Simulation summary

When Ag3TiAl4 in P4/mmm, #123 is calculated with GGA-PBEsol, the cell volume per atom is 16.0 Å^3/atom.